Simulation summary

We ran TM on a neutral Y vacancy (site 1 of 3) in Y6ScAlN8 (space group R-3m) (48-atom cell) (remark: doubtful: the moment doesn't fit the electron count, so bands are partly filled on this k-mesh) and found that its net magnetic moment of the simulation cell (spin only) is 2.123 Bohr magnetons and its largest on-site spin moment is 0.250 Bohr magnetons.

When a neutral Zn vacancy in MnCoPtZn (space group F-43m) (32-atom cell, from the pure elements) is calculated with r2SCAN meta-GGA, the defect formation enthalpy ΔH_f is 2.62 eV.

When Re4Al11 (space group P-1) is calculated with DFT-LDA, the DOS within ~0.4 eV of E_F is 0.219 states/eV per atom.

We ran r2SCAN meta-GGA on Zr4Zn3Al intermetallic (space group P4/mmm, No. 123) and found that its DOS within ~0.4 eV of E_F is 0.669 states/eV per atom.